1. NpBa2CsO5 [Immm]: HSE06 calculated Eg^dir 3.02 eV
2. C11H12ClF3N2O2RuS [P-1]: HSE06 calculated Eg^dir 4.13 eV, calculated energy gap including spin-orbit interaction 4.06 eV
3. RhNa2F8 [C2/m]: HSE06 calculated Eg^dir 2.16 eV
4. Pu3NpRb3S8 [R-3m]: HSE06 calculated Eg^dir 2.03 eV
5. C2H10N2O6P2Zn2 [P2_1/c]: HSE06 calculated Eg^dir 7.15 eV, calculated energy gap including spin-orbit interaction 7.09 eV
6. RhNa2F5 [Cmcm]: HSE06 calculated Eg^dir 2.97 eV, calculated energy gap including spin-orbit interaction 2.85 eV
7. HfPbSi2O7 [C2]: HSE06 calculated Eg^dir 4.94 eV, calculated energy gap including spin-orbit interaction 4.59 eV, calculated Eg^dir (with SOC) 4.59 eV
8. NpLiNa2I6 [R3]: HSE06 calculated Eg^dir 3.52 eV